At the r2SCAN+rVV10 level, Ba2ZnTeS5 in Cmc21 shows a splitting of the top two valence bands of 0.15 eV.
At the DFT-r2SCAN level, ScPdCuSi2 in I-4m2 shows a mean imaginary part of the interband dielectric function from 800 to 2500 nm of 25.
At the DFT-r2SCAN level, CoIr6B3 in P21/m shows a μ_0M of 0.23 T and a spin polarization ratio at the Fermi level of 8 %.
According to DFT-r2SCAN, ScZr3Al8 in P3m1 has a ħω_p (intraband, unscreened) of 2.37 eV, a lowest plasmon frequency of 16.12 eV, a solar-weighted absorptance of an optically thick sample of 42 %, a daylight transmittance of a 10 nm film of 18 %, a spectral extent of optical hyperbolicity of 0.00 eV and a mean imaginary part of the interband dielectric function from 800 to 2500 nm of 42.
At the r2SCAN+U level, LaTiO3 in R-3c shows a magnitude of e²qQ/h at the Ti site of 35.8 MHz, a highest NQR transition frequency for Ti of 7.68 MHz, a V_zz(O) of 1.29 ×10²¹ V/m², an asymmetry parameter η of the O EFG tensor of 0.16, a magnitude of e²qQ/h at the O site of 0.798 MHz and a highest NQR transition frequency for O of 0.238 MHz.
At the r2SCAN+rVV10 level, RbAlS3 in Cc shows a stiffness coefficient c44 of 4.7 GPa, a stiffness coefficient c55 of 8.4 GPa, a stiffness coefficient c66 of 10.3 GPa, a stiffness coefficient c15 of -2.5 GPa, a stiffness coefficient c25 of -2.7 GPa and a stiffness coefficient c35 of -7.4 GPa.
At the r2SCAN shifted to the HSE06 gap level, RhPSe in Pmn21 shows a long-wavelength refractive index of 3.99, an electronic dielectric constant of 15.9, a real part of the complex refractive index at 589 nm of 5.43, a zero-frequency electronic birefringence Δn(0) of 0.243, a Δn at 589 nm of 0.538 and a direct absorption edge (α = 1 μm⁻¹) of 1.62 eV.
According to DFT-r2SCAN, Pd6InO8 in Fm-3m has an imaginary part of the dielectric constant due to interband transitions at 3 eV of 9.7 and an imaginary part of the dielectric constant due to interband transitions at 5 eV of 4.9.
According to DFT-r2SCAN, CaRuB4 in Pbam has a lightness (L*) of 71, an a* (CIELAB colour) of 1, a b* value of 3 and a colour coordinate C* (CIELAB) of 3.
At the DFT-r2SCAN level, Fe (iron) in Fd-3m shows a ⟨V_Bader⟩(Fe) of 12.3 Å^3.
At the DFT-r2SCAN level, La3Mg3Ga8 in Immm shows an imaginary part of the dielectric constant due to interband transitions at 0.5 eV of 57, an imaginary part of the dielectric constant due to interband transitions at 0.75 eV of 45, an imaginary part of the dielectric constant due to interband transitions at 1 eV of 42, an imaginary part of the dielectric constant due to interband transitions at 1.25 eV of 42, an imaginary part of the dielectric constant due to interband transitions at 1.5 eV of 34 and an imaginary part of the dielectric constant due to interband transitions at 2 eV of 29.
At the r2SCAN+rVV10 level, SiSCl in P-1 shows a m_e* (DOS) of 1.1 m_e, a N_c at 300 K of 2.8e+19 per cm³, an E_CB2 − E_CB1 of 0.94 eV, an effective mass of holes of 0.92 m_e, a hole density-of-states effective mass of 1.7 m_e and a N_V (300 K) of 5.8e+19 per cm³.
At the r2SCAN+U+rVV10 level, GdCrBr6 in C2 shows an avg. spin mag. moment per Gd (own + induced) of 7 μB and an avg. spin mag. moment per Cr (own + induced) of 3 μB.
According to DFT-r2SCAN, La3Zr in I4/mmm has an ε′(633 nm) of -15 and an imaginary dielectric function ε_2(633 nm) of 25.
At the DFT-r2SCAN level, MgZrPd6 in P4/mmm shows a Zr-4d N(E_F) per eV per Zr atom of 0.59 and a Pd-4d N(E_F) per eV per Pd atom of 0.58.
At the DFT-r2SCAN level, Ag6Al5 in P1 shows a ρλ along the worst axis of 16.5 ×10⁻¹⁶ Ω m².